Calculated properties

Q: What does RPBE//rev-vdW-DF2 give for the decomposition of adsorbed TaCl$_{5}$ to adsorbed TaCl$_{4}$ and adsorbed Cl on aluminum-terminated Al$_{3}$Ta(110) with 17.2 preadsorbed aluminum atoms per square nanometer (simulation cell of 1.4 nm² in the surface plane) (remark: no saddle was found on the path)?
A: The energy of the proposed path's top relative to the gas-phase reactant is 0.64 eV and the energy of the proposed path's top less that on the clean surface, both relative to the gas is 1.25 eV.

Q: What does rev-vdW-DF2 give for the dissociation of adsorbed Si$_{2}$H$_{6}$ into adsorbed SiH$_{3}$SiH$_{2}$ and H on W-covered, Si-terminated tetragonal WSi$_{2}$(112) (18.5 W nm⁻²) (simulation cell of 1.24 nm² in the surface plane) (remark: this method missed its lab check on clean surfaces' barriers; the surface itself rearranges; the layer is metastable; no saddle, as the path falls straight to the products; a reactant or product has no intact minimum; further bonds break past the saddle)?
A: The energy of the proposed path's top relative to the gas-phase reactant is -4.43 eV.

Task: estimate the optB88-vdW//rev-vdW-DF2 result for the reaction Rh(MeCp)(chd)* → Rh(chd)* + (MeCp)* on Rh(211) precovered with 1.7 (MeCp) per nm² (1.78 nm² cell, chd: 1,3-cyclohexadiene) (remark: the same calculation in rev-vdW-DF2 missed its lab check on clean surfaces' barriers; the layer has a lower arrangement that the search missed; the barrier may be far too high, as the top wasn't joined to the reactant; no saddle, as the path falls straight to the products).
Answer: energy of the proposed path's top relative to the gas-phase reactant -2.24 eV

Task: estimate the RPBE//rev-vdW-DF2 result for the reaction Al(C2H5)2(Cp)* → Al(C2H5)(Cp)* + C2H5* on Al-terminated Ni2Al3(10-11) (remark: no saddle was found on the path).
Answer: energy of the proposed path's top relative to the gas-phase reactant -0.18 eV

Task: estimate the RPBE//rev-vdW-DF2 result for the breakup of surface-bound Ir(CH$_{2}$CHCH$_{2}$)(CO)$_{3}$ into adsorbed Ir(CO)$_{3}$ and CH$_{2}$CHCH$_{2}$ fragments on the (111) face of iridium already carrying 5.6 NH per square nanometer (simulation cell of 1.61 nm² in the surface plane) (remark: the layer has a lower arrangement that the search missed; the barrier may be far too high, as the path may not begin at the reactant's lowest pose; the layer rearranges into a higher form than its reference, and a lower one may exist; the search may have missed a lower arrangement of the layer; the barrier may be far too high, as the top wasn't joined to the reactant; no saddle, as the path falls straight to the products).
Answer: energy of the proposed path's top relative to the gas-phase reactant 0.65 eV

Task: estimate the RPBE//rev-vdW-DF2 result for the reaction Mo((CH3)3CN)2(N(CH3)2)2* → Mo((CH3)3CN)2(N(CH3)2)* + N(CH3)2* on Si-terminated tetragonal MoSi2(112) precovered with 3.6 I per nm² (1.65 nm² cell) (remark: any barrier to entering the layer is left out; no saddle was found on the path).
Answer: energy of the proposed path's top relative to the gas-phase reactant 2.38 eV

Q: What does optB88-vdW//rev-vdW-DF2 give for H$_{2}$O$_{2}$(ads) → 2 OH(ads) on Mo(110) (remark: the same calculation in rev-vdW-DF2 missed its lab check; no saddle, as the path falls straight to the products; a reactant or product has no intact minimum)?
A: The energy of the proposed path's top relative to the gas-phase reactant is -0.91 eV.

Task: estimate the RPBE//rev-vdW-DF2 result for the dissociation of adsorbed O$_{3}$ into adsorbed O$_{2}$ and O on C$_{2}$H$_{5}$-precovered Ru(0001) (2.9 C$_{2}$H$_{5}$ per nm²) (simulation cell of 1.02 nm² in the surface plane) (remark: the layer rearranges into a higher form than its reference, and a lower one may exist; the search may have missed a lower arrangement of the layer; no saddle, as the path falls straight to the products; a reactant or product has no intact minimum).
Answer: energy of the proposed path's top relative to the gas-phase reactant -2.11 eV